First-principles data

r²SCAN ΔSCF run on amorphous InGaZnO4 (a-InGaZnO4), O atom (neighbours Zn at 1.95 Å (which has 4 O), In at 2.07 Å (5 O), In at 2.12 Å (6 O); 2.51 Å from the defect) at interstitial H (charge -1; as H on metal; nearest metals Zn at 1.7 Å, Zn at 1.8 Å, In at 2.2 Å, Zn at 2.5 Å and In at 3.2 Å) (remark: not checked against measurements; a learned potential made the glass; usually not the lowest form at this charge; without the cell's charged background, about 0.2 eV higher per unit of positive charge) finished: core-level O 1s binding-energy shift (relative to its element's mean in the defect-free film) = -0.95 eV